Computed values

## baddeleyite (ZrO2), strontium-for-zirconium substitution next to a niobium-for-zirconium substitution (Sr_Zr–Nb_Zr), 0 charge state, S = 1/2, symmetry close to C1
HSE06 results
remark: this charge is never the stable one
sum of Nb atomic spin populations: 0.00 electrons
sum of O atomic spin populations: 1.02 electrons
sum of Sr atomic spin populations: 0.02 electrons
sum of Zr atomic spin populations: -0.03 electrons